Calculated properties

Within r²SCAN+rVV10, a random solid solution of Cr<sub>0.25</sub>Si<sub>0.75</sub>Se<sub>2</sub> in P2<sub>1</sub>/c, monoclinic is found to have a site-averaged size of the atomic-sphere spin moment on chromium of 2.23 μB.

Within r²SCAN+U, a random solid solution of LuMn<sub>0.5</sub>V<sub>0.5</sub>O<sub>3</sub> in Pnma, orthorhombic is found to have a site-averaged size of the atomic-sphere spin moment on manganese of 3.48 μB and a site-averaged size of the atomic-sphere spin moment on vanadium of 1.42 μB.

Within DFT (r2SCAN), a random alloy of Ti3.667Nb1.333Te4 in I4/m is found to have a site-averaged size of the atomic-sphere spin moment on titanium of 0.84 μB and a site-averaged size of the atomic-sphere spin moment on niobium of 0.31 μB.

A random solid solution of La<sub>3</sub>Ir<sub>0.125</sub>Ta<sub>0.875</sub>O<sub>7</sub> in Cmcm, orthorhombic was studied in DFT (r2SCAN) (remark: The cell didn't keep the structure that is given, since the atoms of one kind of site moved 0.14 Å together, so its values are those of a distorted form), where its site-averaged size of the atomic-sphere spin moment on iridium equals 0.81 μB.

Within DFT (r2SCAN), a random solid solution of GdSc<sub>0.125</sub>Ga<sub>0.875</sub>O<sub>3</sub> in Pnma, orthorhombic is found to have a site-averaged size of the atomic-sphere spin moment on gadolinium of 6.86 μB.

Within DFT (r2SCAN), a random alloy of Gd0.5Bi1.5Sn2O7 in Fd-3m (remark: The cell didn't keep the structure that is given, since the atoms of one kind of site moved 0.29 Å together, so its values are those of a distorted form) is found to have a site-averaged size of the atomic-sphere spin moment on gadolinium of 6.85 μB.

A random solid solution of Cr<sub>0.75</sub>V<sub>0.25</sub>O<sub>2</sub> in Pmma, orthorhombic was studied in r²SCAN+U (remark: The cell didn't keep the structure that is given, since the atoms of one kind of site moved 0.10 Å together, so its values are those of a distorted form), where its site-averaged size of the atomic-sphere spin moment on chromium equals 2.04 μB, its site-averaged size of the atomic-sphere spin moment on vanadium equals 0.31 μB and its site-averaged size of the atomic-sphere spin moment on oxygen equals 0.11 μB.

Within r²SCAN+U, a random solid solution of Zn<sub>0.5</sub>Ni<sub>0.5</sub>CO<sub>3</sub> in R-3c, rhombohedral is found to have a site-averaged size of the atomic-sphere spin moment on nickel of 1.73 μB.